DFT results

Within PBEsol, FeCo4 [R-3m] is found to have an elastic constant C13 of 129.7 GPa, an elastic constant C33 of 427.6 GPa, an elastic constant C44 of 70.72 GPa, a largest spin moment on one atom of 2.355 μB, a Poisson's ratio (Hill average) of 0.322 and a longitudinal speed of sound in a polycrystal of 6.179 km/s.